DFT results

intermetallic Zr3PdGa3 (C2/m, monoclinic) / DFT-r2SCAN / EFG V_zz (Pd): -4.95 ×10²¹ V/m² / EFG asymmetry parameter η at the Pd site: 0.70 / Pd NQCC (absolute value): 79.0 MHz / maximum palladium nuclear quadrupole resonance (NQR) frequency: 22.0 MHz
RbSbCl4 (P21/c) / r²SCAN+rVV10 / EFG V_zz (Rb): 1.92 ×10²¹ V/m² / EFG asymmetry parameter η at the Rb site: 0.25 / Rb NQCC (absolute value): 6.21 MHz / maximum rubidium nuclear quadrupole resonance (NQR) frequency: 3.14 MHz / EFG V_zz (Sb): -20.9 ×10²¹ V/m² / EFG asymmetry parameter η at the Sb site: 0.19
intermetallic Sr2Zn3In5 (Ibam, orthorhombic) / DFT-r2SCAN / EFG V_zz (Sr): 2.20 ×10²¹ V/m² / EFG asymmetry parameter η at the Sr site: 0.10 / Sr NQCC (absolute value): 16.2 MHz / maximum strontium nuclear quadrupole resonance (NQR) frequency: 2.70 MHz
C13H13BrO4S (P-1, triclinic) / r²SCAN+rVV10 / EFG V_zz (S): -20.2 ×10²¹ V/m² / EFG asymmetry parameter η at the S site: 0.25 / S NQCC (absolute value): 33.9 MHz / maximum sulfur nuclear quadrupole resonance (NQR) frequency: 17.1 MHz / EFG V_zz (Br): 73.1 ×10²¹ V/m² / EFG asymmetry parameter η at the Br site: 0.06
Ni3ZnSi2 (P6/mmm) / DFT-r2SCAN / EFG V_zz (Ni): 3.73 ×10²¹ V/m² / EFG asymmetry parameter η at the Ni site: 0.26 / Ni NQCC (absolute value): 14.6 MHz / maximum nickel nuclear quadrupole resonance (NQR) frequency: 7.38 MHz / EFG V_zz (Zn): 12.8 ×10²¹ V/m² / EFG asymmetry parameter η at the Zn site: 0.00
intermetallic Sr2Ag3AuSn4 (P-4m2, tetragonal) / DFT-r2SCAN / EFG V_zz (Sr): 1.57 ×10²¹ V/m² / EFG asymmetry parameter η at the Sr site: 0.08 / Sr NQCC (absolute value): 11.6 MHz / maximum strontium nuclear quadrupole resonance (NQR) frequency: 1.93 MHz
La2Sc2Ga2O (I4/mmm) / DFT-r2SCAN / EFG V_zz (La): 4.59 ×10²¹ V/m² / EFG asymmetry parameter η at the La site: 0.00 / La NQCC (absolute value): 22.8 MHz / maximum lanthanum nuclear quadrupole resonance (NQR) frequency: 4.89 MHz / EFG V_zz (Sc): -1.59 ×10²¹ V/m² / EFG asymmetry parameter η at the Sc site: 0.43
Ca2OsIO6 (C2/m) / DFT-r2SCAN / EFG V_zz (Ca): -3.11 ×10²¹ V/m² / EFG asymmetry parameter η at the Ca site: 0.38 / Ca NQCC (absolute value): 3.07 MHz / maximum calcium nuclear quadrupole resonance (NQR) frequency: 0.649 MHz / EFG V_zz (I): 165 ×10²¹ V/m² / EFG asymmetry parameter η at the I site: 0.10
rubidium cerium copper chloride (Rb2CeCuCl8) (P-1, triclinic) / r²SCAN+U+rVV10 / EFG V_zz (Rb): -2.02 ×10²¹ V/m² / EFG asymmetry parameter η at the Rb site: 0.92 / Rb NQCC (absolute value): 6.51 MHz / maximum rubidium nuclear quadrupole resonance (NQR) frequency: 3.69 MHz / EFG V_zz (Cu): -12.2 ×10²¹ V/m² / EFG asymmetry parameter η at the Cu site: 0.08
LiCe2AgO2Te2 (P-4m2, tetragonal) / DFT-r2SCAN / EFG V_zz (Te): -12.3 ×10²¹ V/m² / EFG asymmetry parameter η at the Te site: 0.43
intermetallic Fe2Ni5Pd5 (C2/m, monoclinic) / DFT-r2SCAN / EFG V_zz (Fe): -1.01 ×10²¹ V/m² / EFG asymmetry parameter η at the Fe site: 0.13
SrLaON (P4/mmm) / DFT-r2SCAN / EFG V_zz (Sr): -6.21 ×10²¹ V/m² / EFG asymmetry parameter η at the Sr site: 0.00 / Sr NQCC (absolute value): 45.8 MHz / maximum strontium nuclear quadrupole resonance (NQR) frequency: 7.63 MHz / EFG V_zz (La): 14.7 ×10²¹ V/m² / EFG asymmetry parameter η at the La site: 0.00
ordered KIn0.5Ga0.5Br2 (P2/m, monoclinic) / r²SCAN+rVV10 / EFG V_zz (In): -0.37 ×10²¹ V/m² / EFG asymmetry parameter η at the In site: 0.09 / In NQCC (absolute value): 6.95 MHz / maximum indium nuclear quadrupole resonance (NQR) frequency: 1.16 MHz / EFG V_zz (Ga): 0.122 ×10²¹ V/m² / EFG asymmetry parameter η at the Ga site: 0.08
rubidium silver yttrium chloride (RbAgYCl6) (C2, monoclinic) / r²SCAN+rVV10 / EFG V_zz (Y): -4.34 ×10²¹ V/m² / EFG asymmetry parameter η at the Y site: 0.40
strontium zinc sulfide (Sr2ZnS3) (Pnma, orthorhombic) / DFT-r2SCAN / EFG V_zz (Zn): -1.90 ×10²¹ V/m² / EFG asymmetry parameter η at the Zn site: 0.06 / Zn NQCC (absolute value): 5.61 MHz / maximum zinc nuclear quadrupole resonance (NQR) frequency: 1.68 MHz
LiAgMgCl4 (Imma) / DFT-r2SCAN / EFG V_zz (Mg): -0.74 ×10²¹ V/m² / EFG asymmetry parameter η at the Mg site: 0.60 / Mg NQCC (absolute value): 3.55 MHz / maximum magnesium nuclear quadrupole resonance (NQR) frequency: 1.00 MHz
rubidium thallium sulfide (RbTlS) (Pnma, orthorhombic) / r²SCAN+rVV10 / EFG V_zz (S): -2.10 ×10²¹ V/m² / EFG asymmetry parameter η at the S site: 0.57 / S NQCC (absolute value): 3.52 MHz / maximum sulfur nuclear quadrupole resonance (NQR) frequency: 1.86 MHz
calcium silver indium silicide (Ca3AgIn3Si2) (P-62m, hexagonal) / DFT-r2SCAN / EFG V_zz (In): -7.43 ×10²¹ V/m² / EFG asymmetry parameter η at the In site: 0.01 / In NQCC (absolute value): 139 MHz / maximum indium nuclear quadrupole resonance (NQR) frequency: 23.1 MHz / EFG V_zz (Si): -4.78 ×10²¹ V/m² / EFG asymmetry parameter η at the Si site: 0.00
strontium manganese platinum silicide (Sr2MnPt4Si3) (P-4m2, tetragonal) / DFT-r2SCAN / EFG V_zz (Sr): 2.31 ×10²¹ V/m² / EFG asymmetry parameter η at the Sr site: 0.43 / Sr NQCC (absolute value): 17.0 MHz / maximum strontium nuclear quadrupole resonance (NQR) frequency: 2.79 MHz / EFG V_zz (Mn): 3.82 ×10²¹ V/m² / EFG asymmetry parameter η at the Mn site: 0.00
Ca2Zn(BO3)2 (C2/m, monoclinic) / DFT-r2SCAN / EFG V_zz (Ca): -0.68 ×10²¹ V/m² / EFG asymmetry parameter η at the Ca site: 0.85 / Ca NQCC (absolute value): 0.667 MHz / maximum calcium nuclear quadrupole resonance (NQR) frequency: 0.132 MHz / EFG V_zz (Zn): 4.95 ×10²¹ V/m² / EFG asymmetry parameter η at the Zn site: 0.54
Na6At5Cl (C2/m, monoclinic) / r²SCAN+rVV10 / EFG V_zz (Cl): 0.102 ×10²¹ V/m² / EFG asymmetry parameter η at the Cl site: 0.81 / Cl NQCC (absolute value): 0.202 MHz / maximum chlorine nuclear quadrupole resonance (NQR) frequency: 0.111 MHz
SmZn2Al2 (I4/mmm) / DFT-r2SCAN / EFG V_zz (Zn): -0.37 ×10²¹ V/m² / EFG asymmetry parameter η at the Zn site: 0.00 / Zn NQCC (absolute value): 1.08 MHz / maximum zinc nuclear quadrupole resonance (NQR) frequency: 0.324 MHz / EFG V_zz (Al): -1.51 ×10²¹ V/m² / EFG asymmetry parameter η at the Al site: 0.00
intermetallic Ti5NbZn2 (I4/mmm, tetragonal) / DFT-r2SCAN / EFG V_zz (Nb): 6.65 ×10²¹ V/m² / EFG asymmetry parameter η at the Nb site: 0.00 / Nb NQCC (absolute value): 51.5 MHz / maximum niobium nuclear quadrupole resonance (NQR) frequency: 8.58 MHz / EFG V_zz (Zn): -3.70 ×10²¹ V/m² / EFG asymmetry parameter η at the Zn site: 0.00
strontium bismuth gallium telluride (Sr2BiGaTe5) (Cmc21, orthorhombic) / r²SCAN+rVV10 / EFG V_zz (Bi): -10.3 ×10²¹ V/m² / EFG asymmetry parameter η at the Bi site: 0.45 / Bi NQCC (absolute value): 105 MHz / maximum bismuth nuclear quadrupole resonance (NQR) frequency: 17.3 MHz / EFG V_zz (Ga): -3.26 ×10²¹ V/m² / EFG asymmetry parameter η at the Ga site: 0.40